Computed values

With ωB97M-V//ωB97X-D3(BJ), we obtain for the gas-phase dissociation AlCl2(NEtMe)⁺ → AlCl(NEtMe)⁺ (rearranged) + Cl (remark: not checked against measurements) a ΔE_diss(0 K) of 3.38 eV.

With DFT-r2SCAN, we obtain for Al-decorated Σ11 (332)[1-10] STGB of FCC Cu (substituting for Cu, 0.83 solute atoms per nm²) a shortest Al–Cu interatomic distance of 2.52 Å, a Bader charge of the Al solute of 1.54 e and a change in grain boundary normal expansion with respect to the clean boundary of 0.02 Å.

With PBE0-D3(BJ)//ωB97X-D3(BJ), we obtain for gaseous ZrCp(NMe2)2⁻ (singlet, anion of: (cyclopentadienyl)bis(dimethylamido)zirconium) (remark: a ground state's spin is unsure; more diffuse functions might bind the anion more; the ion is at best metastable) a S–T gap E_triplet − E_singlet (without ZPVE) of 0.01 eV.

With HSE06 on r2SCAN geometries, we obtain for a Ga atom (with a share of the trapped electrons; neighbours O at 1.88, 1.91 and 1.95 Å; nearest metal Ga at 2.51 Å; 3.58 Å from the defect) at interstitial H (charge -1; as a hydroxyl; nearest metals Ga at 2.4 Å, Ga at 2.6 Å, Ga at 2.7 Å, Ga at 2.8 Å and Ga at 2.9 Å) in amorphous Ga2O3 (remark: such values missed their lab check; a learned potential made the glass; metals trap two of the electrons, and in HSE06 such forms are almost never as stable as charge +1; includes a lasting rearrangement of the glass; the sign means little, as η is near 1) a C_Q(⁷¹Ga) of 25.7 MHz and a quadrupole asymmetry parameter η of 0.99.

With ωB97M-V//ωB97X-D3(BJ), we obtain for the product complex of the gas-phase ligand exchange TiBr4 + Zn(C2H5)2 → Ti(C2H5)Br3 + Zn(C2H5)Br (singlet) (remark: not checked against measurements) a relative enthalpy at 298 K (vs. separated reactants) of -84.4 kJ/mol.

Calculations on initially bare monoclinic HfO2(-111), after replacing 10.7 O per nm² by S (1.31 nm² cell) with r2SCAN+rVV10 (remark: a rebuilt layer, which a real surface needn't reach) yield a broken back-bond count per simulation cell of 4.

Calculations on wurtzite ZnO alloyed with Be at 16.7% of the cation sites (stress-free, one quasi-random Zn40Be8O48 cell) with r2SCAN+rVV10 yield a cell volume per cation of 21.46 Å^3, a c/a of 1.613 and a mean u parameter of 0.3794.

Calculations on the reaction HfCl4 → HfCl3* + Cl* at a full inhibitor layer of acetic acid (bound by AcOH → C2H3O2* + ½ H2; 7.6 per nm²) on bare Ru(0001) (1.57 nm² cell, gas at 10 Pa) with transition-state theory on rev-vdW-DF2//r2SCAN+rVV10 (remark: not checked against measurements; the inhibitors move aside, over an unknown barrier; with estimated vibrations) yield a log10[k(250 °C)/s⁻¹] for the adsorbed precursor state reacting of -7.0.

Calculations on Ni2Al3 (P-3m1) (0.2 at.% excess Ni) with PBEsol + transition-state theory with r2SCAN vibrations (remark: the same calculation in r2SCAN missed its lab check on diffusion in compounds; leaves out a mechanism that could be faster; a lower path may exist) yield an Ea of Al net-transport diffusivity (not tracer) at 300 °C, ∥ c of 3.54 eV, a base-10 logarithm of the net-transport diffusion coefficient of aluminum along [001], as distinct from its tracer value, in cm²/s at 100 °C of -49.7, a base-10 logarithm of the net-transport diffusion coefficient of aluminum along [001], as distinct from its tracer value, in cm²/s at 300 °C of -33.0 and a base-10 logarithm of the net-transport diffusion coefficient of aluminum along [001], as distinct from its tracer value, in cm²/s at 400 °C of -28.4.

Calculations on a neutral In atom on Si's site in H-passivated Si(110) (1.25 nm² cell) with HSE06-D3(BJ)//r2SCAN+rVV10 (remark: its electronic state is in doubt; its k-points omit Γ, so the gap may be too wide) yield a theoretical gap of the thin slab with its surface states (with In in the third atomic layer) of 0.22 eV, a highest occupied level of the slab (with In in the third atomic layer, relative to vacuum) of -5.21 eV, a lowest unoccupied level of the slab (with In in the third atomic layer, relative to vacuum) of -4.99 eV, a theoretical gap of the thin slab with its surface states (with In in the fourth atomic layer) of 0.20 eV, a highest occupied level of the slab (with In in the fourth atomic layer, relative to vacuum) of -5.15 eV and a lowest unoccupied level of the slab (with In in the fourth atomic layer, relative to vacuum) of -4.95 eV.

Calculations on the gas-phase dissociative electron attachment e⁻ + BMe2Cl → BMe2⁻ + Cl with ωB97M-V//ωB97X-D3(BJ) (remark: not checked against measurements) yield a thermodynamic threshold energy at 0 K of 5.37 eV.

Calculations on H2O adsorbed on Si-terminated HfSi(210) (axes b < c < a) with detailed balance with unit sticking on r2SCAN+rVV10//rev-vdW-DF2 (remark: the same calculation in rev-vdW-DF2 missed its lab check on binding energies) yield a log10 of the desorption rate constant in s⁻¹ at 200 °C of 4.3, a log10 of the desorption rate constant in s⁻¹ at 300 °C of 6.1 and a log10 of the desorption rate constant in s⁻¹ at 400 °C of 7.4.

Calculations on the reaction CNH* → CN* + H* on Al/Co-terminated CoAl(110) with harmonic transition-state theory on RPBE//rev-vdW-DF2 yield a log10 of the forward rate constant in s⁻¹ at 200 °C of 8.1, a log10 of the forward rate constant in s⁻¹ at 300 °C of 9.0, a log10 of the forward rate constant in s⁻¹ at 400 °C of 9.6 and a lg(k_rev/s⁻¹) at 300 °C, site-normalised, unit coverages of 4.8.

With DFT-r2SCAN, we obtain for Nb (Im-3m) (remark: not checked against measurements) a ballistic conductance per cross-sectional area of the bulk crystal for [011] transport at room temperature of 1.85 ×10¹⁵ S/m².

With r2SCAN+rVV10, we obtain for SiH4 on fluorinated bixbyite Y2O3(111) (9.3 F/nm²) (coverage 0.52 per nm², intact) (remark: one of several forms of this termination) a Bader charge on the adsorbate (net, positive for electron loss) of 0.05 e and a shift in the local vacuum level above the surface upon adsorption of 0.48 eV.

Calculations on an isolated neutral Si–Ge atom pair (lowest electronic state found, relative to the separate atoms) with scalar-relativistic PBE0 (remark: not checked against measurements) yield a pair potential V(r) at r = 1.8 Å of -0.786 eV and a pair potential V(r) at r = 2 Å of -2.530 eV.

With unimolecular rate theory on ωB97M(2)//PBE0-D3(BJ), we obtain for gaseous Al(CH3)2Br (10 Pa in 100 Pa of N2) (remark: the same calculation in ωB97M-V missed its lab check on main-group rates) a log10 of an upper bound on the total one-step unimolecular decomposition rate in s⁻¹ at 100 °C of -31.0, a log10 of an upper bound on the total one-step unimolecular decomposition rate in s⁻¹ at 200 °C of -20.6, a log10 of an upper bound on the total one-step unimolecular decomposition rate in s⁻¹ at 300 °C of -13.9, a log10 of an upper bound on the total one-step unimolecular decomposition rate in s⁻¹ at 400 °C of -9.2 and a T at which k_uni,max = 0.01 s⁻¹ (upper bound, all one-step unimolecular decomposition channels) of 645 °C.

With LAK on r2SCAN geometries, we obtain for bulk GaAs (F-43m) in which 3.7% of the arsenic sites are occupied by silicon (impurity density 8.1×10²⁰ cm⁻³) (periodic array of neutral dopants, at the undoped r2SCAN lattice, no spin-orbit coupling) (remark: the same calculation in HSE06 missed its lab check) a theoretical Eg(charged) − Eg(neutral) for the undoped host with as many holes in jellium of 0.000 eV, a blue shift of the absorption edge of the undoped host at the same hole concentration in jellium of 0.453 eV, a hole optical effective mass (undoped host, same hole concentration, jellium background) of 0.433 mₑ and a bare plasma frequency ωp of the pristine host at equal hole density in a uniform neutralising background of 1.61 eV.

With HSE06 on r2SCAN geometries, we obtain for one Na interstitial in carbon-doped oxide (SiCOH) with one in four bridges being CH2 (charge 0, mean over cells) (remark: not checked against measurements; the glass is a bond-switching model; charge or spin leaves the guest in some cells; an electronic state is unsure) an Em for migration 10 Å away from the lowest-energy site of 0.61 eV.

With DFT-PBEsol, we obtain for Mg/Ge co-substituted wurtzite AlN with cation-site fractions of 16.7% Mg and 16.7% Ge (stress-free, one quasi-random Al32Mg8Ge8N48 cell) (remark: not checked against measurements) a lattice constant a of 3.156 Å and a c lattice parameter of 5.059 Å.

Calculations on the reaction Mo(CO)6 → Mo(CO)5* + CO* at a full inhibitor layer of bis(dimethylamino)dimethylsilane (bound by SiMe2(NMe2)2 → SiC4H12N* + C2H6N*; 1.3 per nm²) on clean tungsten (110) surface (1.48 nm² cell) with optB88-vdW//r2SCAN+rVV10 (remark: not checked against measurements; other bonds change too; the inhibitors move aside, over an unknown barrier) yield an E(adsorbed products) − E(separated reactants) of -1.81 eV.

Calculations on the reaction Al(C2H5)I* → AlI* + C2H5* on Al-terminated θ-CuAl2(001) with optB88-vdW//rev-vdW-DF2 (remark: this method puts whole depositions too far uphill) yield a reaction energy relative to isolated adsorbed species, without coadsorbate interactions of 0.24 eV.

With DFT-r2SCAN, we obtain for an In atom (bonded to 5 O; 3.92 Å from the defect) at interstitial H (charge -1; as H on metal; nearest metals In at 2.0 Å, In at 2.1 Å, In at 2.3 Å, Zn at 2.8 Å and Ga at 3.4 Å) in amorphous InGaZnO_x (In/Ga/Zn molar ratio 5/1/3) (remark: such values missed their lab check, which had only other elements; a learned potential made the glass; usually not the lowest form at this charge) a C_Q(¹¹⁵In) of -210 MHz and a quadrupole asymmetry parameter η of 0.39.

With LAK on r2SCAN geometries, we obtain for a Zn atom (bonded to 4 O; to 5 O without the defect; 2.31 Å from the defect) at an O vacancy holding one H (charge +1; as H on metal; the missing O was bonded to 1 In, 1 Ga and 2 Zn; nearest metals Ga at 1.7 Å, Zn at 2.1 Å, Zn at 2.3 Å, In at 2.8 Å and Ga at 3.5 Å) in amorphous InGaZnO_x (In/Ga/Zn molar ratio 1/3/2) (remark: such values missed their lab check; a learned potential made the glass) a C_Q(⁶⁷Zn) of 27.7 MHz.